| crystal | symmetry | case | method | remark | result |
|---|---|---|---|---|---|
| alpha-aluminum(III) oxide | - | substitutional arsenic on the oxygen site (As_{O}), neutral defect, S = 1/2, concentration 1 × 10²⁰ cm⁻³, directionally averaged | HSE06 (partly with r2SCAN force constants) + T-matrix and Boltzmann transport | the same calculation in r2SCAN missed its lab check; leaves out scattering by the defect's spin or reorientation | lattice thermal conductivity at 300 K (with only the defect's mass change) 31.4 W/(m K); lattice thermal conductivity at 300 K (with only the defect's force-constant change) 26.3 W/(m K) |
| 4H-carborundum | P6₃mc, No. 186 | substitutional nickel on the silicon site (Ni_{Si}), 4H polytype, hexagonal silicon site, q = -2, 2 unpaired spins, without phonon-carrier scattering, orientation-averaged | HSE06 (partly with r2SCAN force constants) + T-matrix and Boltzmann transport | the same calculation in r2SCAN missed its lab check on dopants that give free carriers; the defect's scattering is probably a little low; leaves out scattering by the defect's spin or reorientation; from a small supercell, whose images affect the defect strongly | lattice thermal conductivity at 300 K (1e17 defects/cm³) 468 W/(m K); lattice thermal conductivity at 300 K (1e18 defects/cm³) 440 W/(m K); lattice thermal conductivity at 300 K (1e19 defects/cm³) 339 W/(m K); lattice thermal conductivity at 300 K (1e20 defects/cm³) 180 W/(m K) |
| IGZO | R3m, No. 160 | substitutional boron on the indium site (B_{In}), charge state +3, 1 unpaired e⁻, B relaxed off-site, ordered model, free-carrier scattering excluded, N_d = 1×10²⁰ cm⁻³, averaged over directions | HSE06 (partly with r2SCAN force constants) + T-matrix and Boltzmann transport | the same calculation in r2SCAN missed its lab check on dopants that give free carriers; the defect's scattering is probably a little low; leaves out scattering by the defect's spin or reorientation; the real, disordered material conducts heat much less well | lattice thermal conductivity at 300 K (free paths limited by boundaries to 20 nm) 4.34 W/(m K); lattice thermal conductivity at 300 K (free paths limited by boundaries to 100 nm) 6.69 W/(m K); lattice thermal conductivity at 300 K (free paths limited by boundaries to 1000 nm) 10.5 W/(m K) |